Simulation summary

Within rev-vdW-DF2, solid CH3BCl5NSi (SMILES CN(B(Cl)Cl)[Si](Cl)(Cl)Cl) (molecular crystal, space group P21/m, 2 formula units per primitive cell) is found to have a mean distance between bonded boron and chlorine atoms of 1.770 Å, a mean distance between bonded silicon and chlorine atoms of 2.045 Å, a mean distance between bonded boron and nitrogen atoms of 1.415 Å, a mean distance between bonded silicon and nitrogen atoms of 1.740 Å, a shortest non-bonded Cl...B distance between molecules of 3.40 Å and a closest intermolecular Cl···Cl contact of 3.45 Å.